[DFT (r2SCAN)] cubic Ga7AlAs8 (F-43m), substitutional In on the Al site (InAl), ordered alloy: Bader charge on In for defect charge state q = 0 = 0.83 e
[DFT (r2SCAN)] tetragonal perovskite BTO, substitutional In on the Ti site (InTi) (remark: the perfect host is probably unstable at 0 K): Bader charge on In for defect charge state q = +1 = 1.97 e
[r²SCAN+rVV10] bare (110) face of GaAs with −3.0% strain parallel to the surface, neutral In atom on Ga's site, surface cell area 1.27 nm²: In Bader charge, top atomic layer = 0.75 e, Bader atomic charge of In in layer 2 = 0.78 e, QTAIM charge of the In atom in the third atomic layer = 0.81 e, q(In), Bader, 4th atomic layer = 0.82 e, Bader charge of In in the fifth subsurface layer = 0.82 e